compound & symmetry & case & theory & result \\
\hline
Cs4Li4PoTe3 & I4mm & - & r²SCAN & volumetric mass density 4.396 g/cm3; ⟨d$_{NN}$⟩ 3.218 angstrom; a-axis length 7.209 angstrom; c-axis lattice parameter 16.74 angstrom; average nearest-neighbor distance at the 4-coordinate Li site 2.937 angstrom \\
TiPdSi & P$\bar{6}$2m & on the lattice of TiCoSi & r²SCAN & ⟨d$_{NN}$⟩ 2.362 angstrom; average nearest-neighbor distance at the 12-coordinate Pd site 2.618 angstrom \\